* LiSr2NSe (P4/mmm): r²SCAN formation energy -1.31 eV per atom
* BeMn2O3 (Imm2): r²SCAN (remark: not the ground state) formation energy -2.09 eV per atom
* orthorhombic ordered HgSe0.6Te0.4 (Imm2, #44): GGA-PBEsol formation energy -0.18 eV per atom
* tetragonal Cr5W3 (P4/mmm, #123): HSE formation energy 0.67 eV per atom